DFT results

- VMo2TaSe8 [P3m1, no. 156], uniaxial [11-20] strain of -1.5%: mBEEF total magnetic moment per atom 0.1 μB per atom
- KFeSe2 [C2/c], +0.75% biaxial strain in the (001) plane: AM05 total magnetic moment per atom 0.0 μB per atom